DFT results

## Mg1 O1 Sc3 (Pm-3m, #221)
HSE06 results
heat of formation: -1.26 eV/atom